Computed values

- yttrium hexaboride (Pm-3m, no. 221), potassium incorporated on the yttrium sublattice, 1 in every 4 substituted: r2SCAN (remark: doubtful) substitution energy 1.11 eV
- SnHfS2Se2 (C2/m, no. 12), phosphorus incorporated on the sulfur sublattice (next to 3 Sn), 1 in every 8 substituted: MACE-MPA-0+D3(BJ) (machine-learned potential) substitution energy 1.91 eV